First-principles data

- Y-for-Mo substitution in a freestanding 2H-phase MoSe2 monolayer: HSE06 hybrid DFT (remark: a lower bound, as the guest's own compounds aren't counted; not checked against measurements) neutral defect formation energy under Mo-rich conditions, with μ_Y referenced to hcp Y 0.46 eV, neutral defect formation energy under Se-rich conditions, with μ_Y referenced to hcp Y -1.85 eV
- S-site N2 substitutional in a freestanding trigonal-prismatic (2H) WS2 monolayer: rev-vdW-DF2 (remark: the same atoms are lower as another defect; not checked against measurements) neutral formation energy with elemental references N2 gas and α-sulfur 3.41 eV
- O2_Se in free-standing monolayer 1T-ZrSe2: rev-vdW-DF2 (remark: depends on the cell's size; the same atoms are lower as another defect; a lower bound, as the guest's own compounds aren't counted; not checked against measurements) neutral dopant formation energy in Zr-rich conditions with O2(g) as the O reference -6.76 eV, neutral dopant formation energy in Se-rich conditions with O2(g) as the O reference -4.82 eV
- an adatom of Cl on free-standing monolayer 1T-HfS2: r²SCAN+rVV10 (remark: not checked against measurements) E^f[D^0] with Cl2(g) as the reservoir 0.55 eV
- Bi adatom defect on a suspended 1T-SnS2 monolayer: r²SCAN+rVV10 (remark: depends on the cell's size; not checked against measurements) neutral defect formation energy relative to bulk Bi 1.63 eV
- Zr-for-W substitution in a freestanding 2H-phase WSe2 monolayer: r²SCAN+rVV10 (remark: not checked against measurements) formation energy of the neutral defect relative to bulk hcp Zr and bulk bcc W -1.19 eV
- substitutional Ta on the Mo site next to Te vacancy in freestanding 2H-MoTe2 monolayer: HSE06 hybrid DFT (remark: not checked against measurements) formation energy when neutral (from bcc Ta, bcc Mo and solid Te) 2.17 eV
- Ir on Pt's site in free-standing monolayer 1T-PtSe2: HSE06 hybrid DFT (remark: a hybrid suits the metal reservoir poorly; a lower bound, as the guest's own compounds aren't counted; not checked against measurements) neutral defect formation energy (Pt-rich, Ir from fcc Ir) 0.91 eV, neutral defect formation energy (Se-rich, Ir from fcc Ir) -0.64 eV
- Cl adatom defect on a suspended 1T-HfSe2 monolayer: r²SCAN+rVV10 (remark: depends on the cell's size; not checked against measurements) E^f[D^0] with Cl2(g) as the reservoir 0.02 eV
- Te on S's site in free-standing monolayer 2H-MoS2: r²SCAN+rVV10 (remark: not checked against measurements) neutral formation energy referenced to solid Te and α-S 1.13 eV
- In_Sn substitutional impurity in free-standing monolayer SnSe with a puckered honeycomb lattice: HSE06 hybrid DFT (remark: not checked against measurements) neutral formation energy referenced to solid In and α-Sn 0.35 eV
- Cr on N's site in free-standing monolayer h-BN: HSE06 hybrid DFT (remark: depends on the cell's size; a hybrid suits the metal reservoir poorly; not checked against measurements) formation energy when neutral (from bcc Cr and N2 gas) 9.35 eV
- As_Se defect in a free-standing InSe monolayer: HSE06 hybrid DFT (remark: a lower bound, as the guest's own compounds aren't counted; not checked against measurements) E_f(q = 0), In-rich, μ_As = μ(solid As) 0.61 eV, E_f(q = 0), Se-rich, μ_As = μ(solid As) 1.90 eV
- Zr adatom defect on a suspended 1T-ZrS2 monolayer: r²SCAN+rVV10 (remark: not checked against measurements) E_f (q = 0) vs. hcp Zr 0.38 eV, formation energy at q = 0 under zirconium-rich conditions 0.38 eV, formation energy at q = 0 under sulfur-rich conditions 5.57 eV
- Cl on an outer site of N in free-standing monolayer MoSi2N4: r²SCAN+rVV10 (remark: not checked against measurements) formation energy when neutral (from Cl2 gas and N2 gas) 3.69 eV
- P-for-S substitution in a freestanding 1T-phase PtS2 monolayer: r²SCAN+rVV10 (remark: a lower bound, as the guest's own compounds aren't counted; not checked against measurements) formation energy for q = 0, Pt-rich, with μ_P set by black P 0.58 eV, formation energy for q = 0, S-rich, with μ_P set by black P 1.13 eV